DFT results

r²SCAN gives Mn substituting for Ti in Ti2Rh (I4/mmm) (1 in 18) (remark: doubtful) a M_tot per cell of 2.569 μB.